| crystal | space group | method | mean imaginary part of the interband dielectric function from 800 to 2500 nm |
|---|---|---|---|
| Mg2Pd8Sb | C2/m | r2SCAN meta-GGA | 40 |
| CaCuAuP (calcium copper gold phosphide) | P4/nmm, no. 129 | r2SCAN meta-GGA | 16 |
| Zr4C2As | Cmcm | r2SCAN meta-GGA | 31 |
| Sc4RuCu2Al intermetallic | R-3m, no. 166 | r2SCAN meta-GGA | 34 |
| Y2Pt3ZnSi4 (yttrium platinum zinc silicide) | P-4m2, no. 115 | r2SCAN meta-GGA | 25 |
| NbPd3Pt4 intermetallic | I4/mmm, no. 139 | r2SCAN meta-GGA | 72 |
| Ti5Ir4Ga | P4/mmm | r2SCAN meta-GGA | 41 |
| Hf2AuSi2 (hafnium gold silicide) | P4/mbm, no. 127 | r2SCAN meta-GGA | 23 |
| Ti4CSb2 | Pbam | r2SCAN meta-GGA | 28 |
| LaYIr2Ge4 (lanthanum yttrium iridium germanide) | Immm, no. 71 | r2SCAN meta-GGA | 25 |
| La3Ni2Cu2Ge2Si2 | Immm | r2SCAN meta-GGA | 28 |
| Ti5CoZn4 intermetallic | P4/mmm, no. 123 | r2SCAN meta-GGA | 32 |
| La2PbSb | Cmcm | r²SCAN+rVV10 | 15 |
| Y2Sc2CSb2 | I4/mmm, no. 139 | r2SCAN meta-GGA | 17 |
| Hf2Pd3CuAl2 intermetallic | P3m1, no. 156 | r2SCAN meta-GGA | 26 |
| LiY3Rh2 intermetallic | P-3m1, no. 164 | r2SCAN meta-GGA | 32 |
| Rb3Cu8Se6 (rubidium copper selenide) | C2/m, no. 12 | r2SCAN meta-GGA | 1.5 |
| BaLaNi2As2 (barium lanthanum nickel arsenide) | P-3m1, no. 164 | r2SCAN meta-GGA | 17 |
| CaLa2HfAs4 (calcium lanthanum hafnium arsenide) | P2/m, no. 10 | r²SCAN+rVV10 | 10 |
| VCrB4 | Immm | r2SCAN meta-GGA | 42 |
| LaIr4In2Ge4 | I-42m | r2SCAN meta-GGA | 6.1 |
| Ba5Ag4Zn intermetallic | P4/mmm, no. 123 | r2SCAN meta-GGA | 9.3 |
| NaAgCl3 | R-3c | r2SCAN meta-GGA | 4.0 |
| LuRu2Si2 (lutetium ruthenium silicide) | I4/mmm, no. 139 | r2SCAN meta-GGA | 24 |